Compound	Symmetry	System	Functional	Remark	Result	measured
AlN	P-6m2	-	DFT (PBEsol)	-	crystallographic density D<sub>x</sub> 3.853 g/cc; ⟨d<sub>NN</sub>⟩ 2.073 angstrom; unit-cell edge length a 2.818 angstrom; c 2.569 angstrom; shortest distance between aluminum and a neighbouring atom 2.073 angstrom	AlN (P63mc): density = 3.3 g/cm³ (ceramic, 99% purity)
AgInO	P-42m	-	DFT (PBE)	-	density of electronic states g(E) within roughly 0.4 eV on either side of the Fermi level 0.210 states/eV per atom	-
NiPtSi	P3m1	-	MACE-MPA-0 (machine-learned potential)	-	elastic stiffness c44 46.42 GPa; Poisson's ratio (Hill) 0.375; isotropic aggregate V<sub>P</sub> 4.469 km s⁻¹; transverse elastic wave velocity in the polycrystal 2.001 km s⁻¹; elastic-constant Debye temperature T<sub>D</sub> 280.4 K	-
SnNbBa<sub>2</sub>O<sub>6</sub>	P4/mmm	-1.5% biaxial strain in the (001) plane	DFT (PBE)	-	density of electronic states g(E) within roughly 0.2 eV on either side of the Fermi level 0.298 states/eV per atom	-
Al<sub>2</sub>MgO<sub>4</sub> spinel	-	-0.5% biaxial strain in the (001) plane	HSE06@PBE	-	calculated minimum direct band gap 7.117 eV	-
4H-Ge	-	-4.5% biaxial strain in the (0001) plane, other dimensions held	GFN1-xTB (tight binding)	-	strain-induced change in total energy 59.14 meV/atom; average in-plane stress (σ<sub>xx</sub> + σ<sub>yy</sub>)/2 (tensile > 0) -9.628 GPa	-
In	I-43d	-3% biaxial strain in the (001) plane	DFT-LDA	doubtful	strain-induced change in total energy 6.306 meV/atom	-
ordered Cd<sub>0.5</sub>Zn<sub>0.5</sub>S<sub>0.5</sub>Se<sub>0.5</sub>	P3m1	-2.25% biaxial strain in the (0001) plane, other dimensions held	DFT-LDA	-	⟨d<sub>NN</sub>⟩ 2.367 angstrom; minimum first-shell coordination distance d<sub>min</sub> of Zn 2.326 angstrom; maximum first-shell bond length around zinc 2.374 angstrom	-
kalsilite (KAlSiO4)	P63	-	SevenNet-l3i5 (machine-learned potential)	-	formation energy per atom -2.80 eV/atom	formation enthalpy = -2114.5 kJ/mol (kalsilite, 298 K)
tetragonal PbTiO3	P4mm	+3% uniaxial strain along [110]	GW (G0W0 from PBE)	-	calculated minimum direct band gap 4.280 eV	-
ZrS<sub>2</sub>	P2<sub>1</sub>/c	-0.8% biaxial strain in the (010) plane	optB88-vdW	-	calculated minimum direct band gap 0.908 eV	-
ordered SnS<sub>0.5</sub>Se<sub>0.25</sub>Te<sub>0.25</sub>	Pm	on the lattice of Ge4S2SeTe	revTPSS	-	density of electronic states g(E) within roughly 0.2 eV on either side of the Fermi level 0.090 states/eV per atom	-
In4Se3S	P3m1	-	MACE-MPA-0+D3(BJ) (machine-learned potential)	-	softest optical mode frequency at q = 0 (negative if unstable) 19.62 cm-1	-
Ag<sub>3</sub>Ca<sub>3</sub>SbPAs	P-6	+1% biaxial strain in the (0001) plane, other dimensions held	SevenNet-0 (machine-learned potential)	-	strain-induced change in total energy 1.549 meV/atom; average in-plane stress (σ<sub>xx</sub> + σ<sub>yy</sub>)/2 (tensile > 0) 1.079 GPa	-
cubic BaSnO3	Pm-3m	-1% uniaxial strain along [001]	GLLB-SC	doubtful	hole eff. mass (directional harmonic avg.) 1.389 mₑ	-
HgCdMgSe<sub>3</sub>	P3m1	-0.8% biaxial strain in the (11-20) plane	r2SCAN meta-GGA	-	volume per atom 28.0 Å³/atom	-